Simulation summary

Cs2ThH2S4 (space group P-1) | PBEsol | bulk modulus K 22 GPa
Ga3AlP4 (space group I212121), neutral P vacancy (next to 4 Ga), 32-atom cell | MS1 | highest spin moment of any atom 0.086 Bohr magnetons
Pt4CuAl3 (space group No. 69), (100) face, 7.9 Å thin film | PBEsol | surface energy γ 1.91 J m-2
Pb2CdO2I2 (space group No. 12), two-dimensional crystal, 2-layer stack | rVV10 | CBM depth below vacuum 3.52 eV